Computed values

A C atom (in C12H15HfS; bonded to 3 C and Hf; one of 2 alike) of the adsorbed product of the step O-Hf(MeCp)2(OMe)* + H2S → O-Hf(MeCp)2(SH)* + MeOH (earlier: Hf(MeCp)2Me(OMe) binds at O-H and loses Me as CH4) on low-cristobalite SiO$_{2}$ (101) facet terminated by single silanols at 4.9/nm² (at a coverage of 0.61/nm²) was studied in PBEsol ΔSCF on r2SCAN+rVV10 geometries (remark: not checked against measurements; the product may have lower forms), where its core-level C 1s binding-energy shift (relative to C bonded to 3 C and Hf in gaseous Hf(MeCp)2Me(OMe)) equals 0.26 eV. A C atom (bonded to H and 2 C; one of 4 alike) of intact adsorbed benzotriazole on monoclinic HfO$_{2}$(-111) fluorinated to 18.3 F atoms/nm² (at a coverage of 0.76/nm²) was studied in r2SCAN ΔSCF on r2SCAN+rVV10 geometries (remark: not checked against measurements; the surface is metastable, as it has a lower form; a bond of the surface opens), where its core-level C 1s binding-energy shift (relative to C bonded to H and 2 C in gaseous benzotriazole, a mean over 4 such atoms) equals 1.08 eV, its initial-state part of the C 1s shift (relative to C bonded to H and 2 C in gaseous benzotriazole, a mean over 4 such atoms) equals 2.05 eV and its final-state (screening) part of the C 1s shift (relative to C bonded to H and 2 C in gaseous benzotriazole, a mean over 4 such atoms) equals -0.97 eV.